Crystal, Symmetry, System, Method, Remark, Result
Hf2MoN3, P-3m1, "+2.4% biaxial strain in the (0001) plane, other dimensions held", DFT-PBE, doubtful, energy relative to the unstrained cell 21.83 meV/atom
monoclinic Li4TiCO6, No. 5, -2% biaxial strain in the (001) plane, DFT-r2SCAN, -, "energy relative to the unstrained cell 3.356 meV/atom; mean in-plane stress, positive in tension -2.724 GPa"
HfTaTe4, -, "free-standing 2D crystal, +2% biaxial strain in its plane", PET-OMat-S (machine-learned potential), -, "energy relative to the unstrained cell 6.987 meV/atom; mean in-plane stress, positive in tension 1.266 N/m"
monoclinic Ge2STe, No. 6, +1% biaxial strain in the (001) plane, DFT-PBEsol, -, "energy relative to the unstrained cell 1.421 meV/atom; mean in-plane stress, positive in tension 1.039 GPa"
tetragonal BaSrZr2O6, No. 123, +1% biaxial strain in the (001) plane, DFT-PBEsol, -, "energy relative to the unstrained cell 3.007 meV/atom; mean in-plane stress, positive in tension 3.561 GPa"
delafossite PtCoO2, -, +1% uniaxial strain along [0001], PET-OMat-S (machine-learned potential), -, "energy relative to the unstrained cell 1.685 meV/atom; uniaxial stress, positive in tension 5.077 GPa"
tetragonal In3PSb2, No. 139, +1.6% uniaxial strain along [100], SevenNet-0 (machine-learned potential), -, "energy relative to the unstrained cell 0.669 meV/atom; uniaxial stress, positive in tension 0.509 GPa"
Sc2InGaO6, R3, +0.5% biaxial strain in the (0001) plane, DFT-PBE, -, "energy relative to the unstrained cell 0.558 meV/atom; mean in-plane stress, positive in tension 1.672 GPa"
AgTaO3, Pm-3m, -1% biaxial strain in the (001) plane, CHGNet 0.3.0 (machine-learned potential), -, "energy relative to the unstrained cell 3.309 meV/atom; mean in-plane stress, positive in tension -4.265 GPa"
Ruddlesden–Popper Sr3Ti2O7, I4/mmm, +2% biaxial strain in the (001) plane, rigid-ion Morse (force field), -, "energy relative to the unstrained cell 6.494 meV/atom; mean in-plane stress, positive in tension 3.817 GPa"
tetragonal SiO2, No. 139, -1% uniaxial strain along [100], DFT-r2SCAN, -, "energy relative to the unstrained cell -0.023 meV/atom; uniaxial stress, positive in tension 0.072 GPa"
monoclinic Rb6ClBr5, No. 12, +1% biaxial strain in the (100) plane, MACE-MPA-0 (machine-learned potential), -, "energy relative to the unstrained cell 0.718 meV/atom; mean in-plane stress, positive in tension 0.312 GPa"
monoclinic MgCd2CoO4, No. 8, "-4.5% uniaxial strain along [001], other dimensions held", DFT-PBEsol, doubtful, energy relative to the unstrained cell 14.24 meV/atom
Hf5CN4, R-3m, -1.2% biaxial strain in the (0001) plane, PET-OMAD-S (machine-learned potential), -, "energy relative to the unstrained cell 4.913 meV/atom; mean in-plane stress, positive in tension -5.702 GPa"
WTiCN, P-3m1, "+1.5% biaxial strain in the (0001) plane, other dimensions held", WC, doubtful: it includes the strain energy of another functional's geometry, energy relative to the unstrained cell 4.072 meV/atom
rhombohedral Si2CGe, No. 160, +3% biaxial strain in the (0001) plane, PET-OMat-S (machine-learned potential), -, "energy relative to the unstrained cell 18.02 meV/atom; mean in-plane stress, positive in tension 5.807 GPa"
orthorhombic SnGeSi, No. 44, "+3% uniaxial strain along [100], other dimensions held", GFN1-xTB (tight binding), -, "energy relative to the unstrained cell 7.625 meV/atom; uniaxial stress, positive in tension 3.000 GPa"
BiSb3SeTe5, Cm, +1.6% biaxial strain in the (010) plane, PBE+D3(BJ), -, "energy relative to the unstrained cell 3.567 meV/atom; mean in-plane stress, positive in tension 1.103 GPa"
weberite-type Y3TaO7, No. 20, +1% uniaxial strain along [010], CHGNet 0.3.0 (machine-learned potential), -, "energy relative to the unstrained cell 0.766 meV/atom; uniaxial stress, positive in tension 1.802 GPa"
orthorhombic Sb2Se3, Pnma, "-2.25% biaxial strain in the (100) plane, other dimensions held", MACE-MPA-0+D3(BJ) (machine-learned potential), -, "energy relative to the unstrained cell 6.715 meV/atom; mean in-plane stress, positive in tension -1.848 GPa"
trigonal MgZnTe2, No. 156, +4.5% biaxial strain in the (11-20) plane, DFT-PBEsol, -, "energy relative to the unstrained cell 27.51 meV/atom; mean in-plane stress, positive in tension 3.173 GPa"
rhombohedral PbSiS3, No. 161, -2% uniaxial strain along [0001], WC, -, "energy relative to the unstrained cell 0.449 meV/atom; uniaxial stress, positive in tension -0.221 GPa"
HfZrO4, P-4m2, +3.6% uniaxial strain along [001], revPBE, -, "energy relative to the unstrained cell 9.242 meV/atom; uniaxial stress, positive in tension 6.592 GPa"
hexagonal WMoSe4, No. 187, +4.5% biaxial strain in the (0001) plane, r2SCAN+rVV10, -, "energy relative to the unstrained cell 55.69 meV/atom; mean in-plane stress, positive in tension 9.041 GPa"